Calculated properties

At the r2SCAN level, tetragonal Bi₂OS₂ (P4/nmm) (temperature: 300, carriers: holes, doping: 19) shows a p-type power factor anisotropy at 300 K (AMSET, best-axis peak over worst-axis value at the same doping) of 1000, a figure of merit zT at 300 K and optimal hole doping, using an assumed value of κl of 0.35, a DP constant for holes of 3.2 eV and an ε∞ used in AMSET of 13.5. According to r2SCAN, tetragonal ZnCdGe₂P₄ (I-4) (temperature: 300, carriers: holes, doping: 19) has a p-type power factor anisotropy at 300 K (AMSET, best-axis peak over worst-axis value at the same doping) of 1.0, a DP constant for holes of 1.6 eV, an ε∞ used in AMSET of 10.8, a static dielectric constant used in AMSET of 12.8 and a ħω_po of 42 meV. At the r2SCAN level, orthorhombic BeGeN₂ (Pna2₁) (temperature: 300, carriers: holes, doping: 19) shows a p-type power factor anisotropy at 300 K (AMSET, best-axis peak over worst-axis value at the same doping) of 1.3, a DP constant for holes of 2.6 eV, an ε∞ used in AMSET of 4.9, a static dielectric constant used in AMSET of 9.1 and a ħω_po of 101 meV. At the AMSET without the carriers' screening of phonons (r2SCAN's bands fitted to HSE06's, with spin-orbit coupling) level, orthorhombic GaZn₂O₂N (Cmc2₁) shows a p-type power factor anisotropy at 300 K (AMSET, best-axis peak over worst-axis value at the same doping) of 1.8, a p-type PF_max (AMSET, best axis, 300 K) of 7.1 μW/(cm K²), an AMSET electrical conductivity at 300 K for a hole concentration of 10¹⁹ cm⁻³ of 17 S/cm and an AMSET carrier mobility at a p-type doping level of 10¹⁹ cm⁻³ and T = 300 K of 11 cm²/(V s). At the r2SCAN level, hexagonal AlInO₃ (P6₃/mmc) (temperature: 300, carriers: holes, doping: 19) shows a p-type power factor anisotropy at 300 K (AMSET, best-axis peak over worst-axis value at the same doping) of 2.2, a figure of merit zT at 300 K and optimal hole doping, using an assumed value of κl of 0.29, a DP constant for holes of 1.1 eV, an ε∞ used in AMSET of 3.6 and a static dielectric constant used in AMSET of 9.9.